- aqueous-phase reaction of H₃PO₄ with Ge(OH)(GeH₃)₂(OGeH₃) to form P(O)(OH)₂(OGe(OH)(GeH₃)₂) and GeH₃(OH), undissociated molecules at 1 mol/L in pure water, no explicit solvent: PBE0-D3(BJ)/SMD//B3LYP-D4 (remark: checked against only a few measurements) Gibbs energy of reaction at 25 °C -19.1 kJ/mol
- HF + Ge(OH)₃(NHGeF₃) reaction yielding GeF₄ + Ge(OH)₃(NH₂) in water, undissociated molecules at 1 mol/L in pure water, no explicit solvent: DLPNO-CCSD(T)/CBS//B3LYP-D4 plus ωB97M-V/SMD solvation (remark: checked against only a few measurements; the continuum hydrates HF too weakly) Gibbs energy of reaction at 25 °C 1.5 kJ/mol
- CH₃C(O)OOH + Si(OH)₃(SiH₂PH₂) reaction yielding CH₃COOH + Si(OH)₃(OSiH₂PH₂) in water, undissociated molecules at 1 mol/L in pure water, no explicit solvent: DLPNO-CCSD(T)/CBS//B3LYP-D4 plus ωB97M-V/SMD solvation (remark: checked against only a few measurements) Gibbs energy of reaction at 25 °C -560.1 kJ/mol
- aqueous reaction C2H12O4Si4 (SMILES C[Si]1(C)O[SiH2]O[SiH2]O[SiH2]O1) + H2O → Si(OH)(CH3)2(OSiH2OSiH2OSiH2OH), undissociated molecules at 1 mol/L in pure water, no explicit solvent: DLPNO-CCSD(T)/CBS//B3LYP-D4 plus ωB97M-V/SMD solvation (remark: checked against only a few measurements) Gibbs energy of reaction at 25 °C 32.2 kJ/mol